Q: What does Boltzmann equation in the hybrid HSE06 give for CsTlCu2O2 [Imm2] (temperature: 300)?
A: The mean lattice thermal conductivity in HSE06 at 300 K is 0.49 W/(m K), the lattice thermal conductivity in its worst direction at 300 K by the Boltzmann equation in HSE06 is 0.44 W/(m K), the ratio of the best direction's lattice thermal conductivity to the worst's at 300 K by the Boltzmann equation in HSE06 is 1.25, the mean width of the phonons, as a share of their frequency, at 300 K by the Boltzmann equation in HSE06 is 7.22 % and the share of the lattice thermal conductivity that is tunnelling between modes at 300 K by the Boltzmann equation in HSE06 is 35.89 %.